First-principles data

Formula; Space group; Case; Method; Remark; Result
hexagonal C2GeNb4Sb; P-6m2, No. 187; aluminum-for-germanium substitution (AlGe), 1 in 4; r2SCAN+rVV10; -; mean density of states in a window of roughly ±0.4 eV centred on EF 0.447 states/eV per atom
D022 NbPd3; -; tantalum-for-niobium substitution (TaNb), 1 in 9; vdW-DF2; -; mean density of states in a window of roughly ±0.4 eV centred on EF 0.525 states/eV per atom
tetragonal hafnium antimonide HfSb2; P4/nmm, No. 129; titanium-for-hafnium substitution (TiHf), 1 in 8; r2SCAN+SOC; -; mean density of states in a window of roughly ±0.4 eV centred on EF 0.338 states/eV per atom
orthorhombic Ta2NbWRu2 intermetallic; Cmmm, No. 65; neutral niobium-on-ruthenium antisite (NbRu), 24-atom cell; rMS-RPBEl; -; mean density of states in a window of roughly ±0.4 eV centred on EF 0.518 states/eV per atom
trigonal CN5Ta5V; P3m1, No. 156; tungsten-for-vanadium substitution (W_V), 1 in 4; HSE06; -; mean density of states in a window of roughly ±0.4 eV centred on EF 0.169 states/eV per atom
monoclinic SrZnSn2 intermetallic; P2_1/m, No. 11; -; r2SCAN; -; mean density of states in a window of roughly ±0.4 eV centred on EF 0.230 states/eV per atom
hexagonal Ti3Rh2In3 intermetallic; P-62m, No. 189; neutral rhodium-on-titanium antisite (RhTi), 24-atom cell; r2SCAN; -; mean density of states in a window of roughly ±0.4 eV centred on EF 0.648 states/eV per atom
orthorhombic iridium nickel germanide IrNiGe2; Pmc2_1, No. 26; -; TM; -; mean density of states in a window of roughly ±0.4 eV centred on EF 0.322 states/eV per atom
tetragonal La2CoZnBi intermetallic; P4/mmm, No. 123; neutral bismuth-on-cobalt antisite (BiCo), 30-atom cell; r2SCAN; -; mean density of states in a window of roughly ±0.4 eV centred on EF 0.367 states/eV per atom
MgVRuCo; F-43m; neutral Mg vacancy, 32-atom cell; r2SCAN; -; mean density of states in a window of roughly ±0.4 eV centred on EF 0.489 states/eV per atom
triclinic Ca5Au2 intermetallic; P-1, No. 2; strontium-for-calcium substitution (SrCa) (3-fold site), 1 in 20; PBEsol; -; mean density of states in a window of roughly ±0.4 eV centred on EF 0.840 states/eV per atom
tetragonal tantalum silicide Ta2Si; I4/mcm, No. 140; silver-for-silicon substitution (AgSi), 1 in 8; PBEsol; -; mean density of states in a window of roughly ±0.4 eV centred on EF 0.603 states/eV per atom
AlB2-type B2Mo; -; neutral molybdenum vacancy (VMo), 24-atom cell; AM05; doubtful: the average over energy may be far from the value at the Fermi level itself, and can even change the other way; mean density of states in a window of roughly ±0.4 eV centred on EF 0.457 states/eV per atom
6R-S2Ta; R3m, No. 160; iron-for-tantalum substitution (FeTa) (site 1 of 2), 1 in 8; PBEsol; -; mean density of states in a window of roughly ±0.4 eV centred on EF 0.441 states/eV per atom
LaPd9In2; P4/mmm; Ga substituting for In, 1 in 4; HSE06; -; mean density of states in a window of roughly ±0.4 eV centred on EF 0.397 states/eV per atom
monoclinic hafnium niobium tin sulfide Hf2NbSnS8; P2/m, No. 10; phosphorus-for-sulfur substitution (PS) (next to 1 Hf and 2 Sn), 1 in 16; HSE06+D3(BJ); -; mean density of states in a window of roughly ±0.4 eV centred on EF 0.134 states/eV per atom
monoclinic MoNbS3Se; Cm, No. 8; -; rVV10; -; "mean density of states in a window of roughly ±0.4 eV centred on EF 0.420 states/eV per atom; spin polarisation in the vicinity of the Fermi level 0.72 %; largest local magnetic moment (spin contribution) 0.167 μB"
trigonal Au3CuIn2Sn6 intermetallic; P-3m1, No. 164; -; HSE06; -; mean density of states in a window of roughly ±0.4 eV centred on EF 0.356 states/eV per atom
tetragonal PdAu2In intermetallic; P4/mmm, No. 123; neutral indium vacancy (VIn), 32-atom cell; HSE06; -; mean density of states in a window of roughly ±0.4 eV centred on EF 0.302 states/eV per atom
tetragonal LaFeIn5 intermetallic; P4/mmm, No. 123; mercury-for-indium substitution (HgIn) (12-fold site), 1 in 20; HSE06; "not the ground state; doubtful: the cells may be in different spin or electronic states, so their differences needn't come from the stated change"; "mean density of states in a window of roughly ±0.4 eV centred on EF 0.413 states/eV per atom; spin polarisation in the vicinity of the Fermi level -4.32 %; cell spin magnetic moment 10.2 μB; largest local magnetic moment (spin contribution) 2.972 μB"
monoclinic PdAu3Al intermetallic; C2/m, No. 12; neutral palladium-on-gold antisite (PdAu) (next to 4 Al, 8 Au and 1 Pd), 30-atom cell; PBEsol; -; mean density of states in a window of roughly ±0.4 eV centred on EF 0.312 states/eV per atom
FeAl6Ge2; P31m; Si substituting for Ge, 1 in 12; PBEsol; doubtful: the cells may differ in a second way, such as a distortion that only some of them made, so their differences needn't come from the stated change; mean density of states in a window of roughly ±0.4 eV centred on EF 0.292 states/eV per atom
La4Ni3O8; I4/mmm; Cr substituting for Ni (site 1 of 2), 1 in 6; PBEsol; -; "mean density of states in a window of roughly ±0.4 eV centred on EF 0.324 states/eV per atom; spin polarisation in the vicinity of the Fermi level 11.09 %; cell spin magnetic moment 5.796 μB"
WFePd6; P4/mmm; Cu substituting for Fe, 1 in 4; r2SCAN; -; "mean density of states in a window of roughly ±0.4 eV centred on EF 0.597 states/eV per atom; spin polarisation in the vicinity of the Fermi level -23.96 %; cell spin magnetic moment 13.99 μB; largest local magnetic moment (spin contribution) 3.642 μB"